scalar-relativistic ωB97M-V run on Br + Lu system (two neutral atoms in free space), lowest-energy state found, with respect to the isolated atoms (remark: not checked against measurements) finished: interaction energy at a separation of 0.8 Å = 509.7 eV, interaction energy at a separation of 0.9 Å = 316.9 eV, interaction energy at a separation of 1 Å = 201.1 eV, interaction energy at a separation of 1.1 Å = 129.5 eV, interaction energy at a separation of 1.2 Å = 85.41 eV, interaction energy at a separation of 1.3 Å = 56.93 eV
scalar-relativistic CCSD(T) run on Cr + Ba system (two neutral atoms in free space), lowest-energy state found, with respect to the isolated atoms (remark: not checked against measurements; less sure, as one determinant describes the pair poorly) finished: interaction energy at a separation of 1.8 Å = 6.261 eV
scalar-relativistic ωB97M-V run on Na + Pt system (two neutral atoms in free space), lowest-energy state found, with respect to the isolated atoms (remark: not checked against measurements) finished: interaction energy at a separation of 0.6 Å = 702.5 eV, interaction energy at a separation of 0.7 Å = 412.0 eV, interaction energy at a separation of 0.8 Å = 252.5 eV
scalar-relativistic r²SCAN run on K + Ti system (two neutral atoms in free space), lowest-energy state found, with respect to the isolated atoms (remark: not checked against measurements) finished: interaction energy at a separation of 0.2 Å = 8078.2 eV, interaction energy at a separation of 0.25 Å = 5154.8 eV, interaction energy at a separation of 0.3 Å = 3391.4 eV, interaction energy at a separation of 0.35 Å = 2321.9 eV, interaction energy at a separation of 0.4 Å = 1640.0 eV, interaction energy at a separation of 0.45 Å = 1188.9 eV